Computed values

Q: What does PET-OMat-S (machine-learned potential) give for ordered ZnSe₀.₂₅S₀.₇₅ in No. 8?
A: The ΔHf is -0.78 eV/atom.